First-principles data

intermetallic CuAu₂Ag₆Sn₃ (space group No. 12) / PBEsol / near-Fermi-level density of states (DOS, window half-width ≈ 0.4 eV) 0.308 states/eV per atom / isotropic shear modulus μ (Hill approximation) 24.63 GPa / Young's modulus (Voigt–Reuss–Hill average) 68.78 GPa / highest phonon frequency at q = 0 for the cell used in the calculation 162.0 cm^-1 / Poisson's ratio (Voigt–Reuss–Hill average) 0.396 / speed of sound (longitudinal, polycrystalline) 3.548 km/s
intermetallic Hf₂NbNi₆Ga₃ (space group No. 71) / PBEsol / near-Fermi-level density of states (DOS, window half-width ≈ 0.4 eV) 0.667 states/eV per atom / highest phonon frequency at q = 0 for the cell used in the calculation 232.3 cm^-1